We ran r2SCAN+rVV10 on In2AsP [P2/m] and found that its calculated band-gap energy is 0.83 eV. We ran DFT-r2SCAN on ZrOsTe [F-43m] and found that its calculated band-gap energy is 0.40 eV. We ran DFT-HSE06 on Ba4PdAs2 [I-42d] and found that its calculated band-gap energy is 0.93 eV. When MoPo2 [P63/mmc] is calculated with DFT-HSE06, the calculated band-gap energy is 1.03 eV.